DFT results

According to r2SCAN+rVV10, the reaction Ru(EtCp)2 → C14H17Ru* + H* (by C-H scission; Ru(EtCp)2 = bis(ethylcyclopentadienyl)ruthenium) at a full inhibitor layer of butanal (bound by butanal → C4H7O* + ½ H2; 5.9 per nm²) on bare molybdenum(110) (1.54 nm² cell) (remark: not checked against measurements; the inhibitors move aside, over an unknown barrier) has a reaction energy to the adsorbed products, relative to the separated reactants of 1.64 eV.
At the RPBE//rev-vdW-DF2 level, CHC(a) → CH(a) + C(a) on PtSi(011) (Si termination, b < a < c) (remark: not checked against measurements; the surface itself rearranges) shows a ΔE of reaction with adsorbates at infinite separation of 2.15 eV.
According to r2SCAN+rVV10//rev-vdW-DF2, the decomposition of adsorbed cyclo[C(CH3)(SiH3)CHCHCHCH] into the adsorbates cyclo[C(CH3)(SiH2)CHCHCHCH] and H on ScSi(010) terminated by Sc and Si (unit cell with c < a < b) (remark: not checked against measurements; the program warned about an electronic state) has a ΔE of reaction with adsorbates at infinite separation of -0.11 eV.
According to r2SCAN+rVV10//rev-vdW-DF2, the surface reaction CCHCHCCHC_ads → CCHCHC_ads + CHC_ads over Rh(111) (remark: not checked against measurements; the slab's lower magnetic state isn't used) has a ΔE of reaction with adsorbates at infinite separation of 0.19 eV.